First-principles data

[GGA-PBEsol] tetragonal intermetallic Os2Al3 (I4/mmm, No. 139), substitutional Os on the Al sublattice paired with a single Al vacancy (remark: the same calculation in r2SCAN missed its lab check on diffusion in compounds; its lowest form is Os vacancy plus 2 × Os on Al's site; uses lower magnetic states in which it wasn't relaxed): effective formation energy (stoichiometric crystal at 300 °C) = 2.89 eV
[PBEsol on r2SCAN geometries] HfN (Fm-3m), Ru migration by the vacancy mechanism, on N's site, paired with a vacancy of N (remark: not checked against measurements): solute-vacancy binding energy (positive if they attract) = 0.04 eV
[CCSD(T)//PBE0-D3(BJ)] gas-phase reaction WF3 → WF2 + F (remark: spin-orbit coupling is treated only roughly; a ground state's spin is unsure): reaction enthalpy at 298 K = 519.7 kJ/mol
[RPBE//rev-vdW-DF2] CH3C(CH)CHC(CH3)CH2O(ads) → CH3C(C)CHC(CH3)CH2O(ads) + H(ads) on the Ru(0001) surface (remark: not checked against measurements): reaction energy (each species adsorbed separately) = -0.38 eV
[r²SCAN] Al/Cu-terminated C2/m CuAl(100) with a flat, clean surface, primitive surface cell, cell with β = 125° (remark: not checked against measurements): fraction of electrons reflected into another band = 0.24
[rev-vdW-DF2//r2SCAN+rVV10] pristine W(110), reaction Hf(MeCp)2Me(OMe) → C14H19HfO* + H* (by C-H scission; Hf(MeCp)2Me(OMe) = methoxo(methyl)bis(methylcyclopentadienyl)hafnium) at a full inhibitor layer of acetic acid (bound by AcOH → C2H3O2* + ½ H2; 7.4 per nm²), less one molecule per cell,, A = 1.48 nm² per cell (remark: not checked against measurements; an unconfirmed saddle): transition-state energy (relative to the separated reactants) = 2.11 eV, activation barrier (from the adsorbed state) = 2.56 eV, shift of the transition-state energy by the inhibitor (inhibited less uninhibited surface, each at its best site) = 4.50 eV
[optB88-vdW//rev-vdW-DF2] CHCHCCHCH on Cu(111) (remark: the same calculation in rev-vdW-DF2 missed its lab check): formation energy (against CH4(g) and H2(g)) = 7.22 eV
[transition-state theory on ωB97M-V//r2SCAN+rVV10] a-HfO2 with an OH site density of 6.7 sites/nm², reaction C2H5O* + H2 → EtOH + H* at a full inhibitor layer of ethanol (bound by EtOH + OH* → C2H5O* + H2O; 5.9 per nm²), cell footprint 1.19 nm², gas pressure set to 10 Pa (remark: r2SCAN+rVV10 missed its lab check on layers' densities and losses; one patch of a glass that a learned potential made; the reference surface relaxed to a lower form): Arrhenius activation energy of the reaction from the adsorbed state (250 °C) = 1.27 eV, log10 of the rate constant of the reaction from the adsorbed state in s⁻¹ (250 °C) = -0.5, log10 of the reverse rate constant in s⁻¹ (250 °C) = 11.1, Arrhenius activation energy of desorption of the gaseous product (250 °C) = 0.62 eV, log10 of the rate constant of desorption of the gaseous product in s⁻¹ (250 °C) = 11.3, log10 of the reaction probability per collision (250 °C) = -14.0
[PBEsol on rescaled r2SCAN geometries] cubic scandium trialuminide (Pm-3m, No. 221), isolated [111] wire in vacuum, 0.46 nm in diameter,, 7 atoms/cell, cell formula Al5Sc2, 300 K, I ∥ wire axis (remark: not checked against measurements; partly reconstructed from the ideal cut; its moments gain little, and may vanish with more k-points): ballistic conductance = 1.40 G₀, ballistic conductance per cross-sectional area = 0.646 ×10¹⁵ S/m², ratio to the bulk's ballistic conductance per area = 1.17, ratio to the bulk's conductivity (at the same constant relaxation time) = 0.510
[HSE06 on r2SCAN geometries] amorphous In-Ga-Zn-O (In:Ga:Zn = 4:1:1), Zn atom (bonded to 3 O; to 4 O without the defect; 1.71 Å from the defect) at an O vacancy holding one H (charge -1; as H on metal; the missing O was bonded to 1 In and 2 Ga; nearest metals Zn at 1.7 Å, In at 1.8 Å, In at 2.3 Å, In at 2.4 Å and Ga at 3.5 Å) (remark: such values missed their lab check; a learned potential made the glass; metals trap two of the electrons, and in HSE06 such forms are almost never as stable as charge +1): quadrupole coupling C_Q of ⁶⁷Zn = -15.0 MHz
[HSE] β-Si3N4 (P63/m), C on N's site next to C on Si's site, charge 0, spin 1/2, on the N site with 3 Si at a mean 1.73 Å, about Cs symmetry, nucleus: Si with 4 N at 1.72 to 1.77 Å, 4.03 Å from the atom with the most spin, mean of 2 alike (remark: the isotropic part lacks core polarization): principal ²⁹Si hyperfine value (smallest in size) = -3.24 MHz, principal ²⁹Si hyperfine value (middle in size) = -3.37 MHz, principal ²⁹Si hyperfine value (largest in size) = -5.25 MHz
[r²SCAN] rutile (titanium dioxide), point defect Ag_Ti, total magnetic moment 1 μB for q = 0 and 0 μB for q = -1, metastable configuration at q = 0 (remark: the spin is unsure; depends on the cell's size; such energies were too low in their lab check): vertical emission energy if radiative (electron capture at charge 0) = 1.18 eV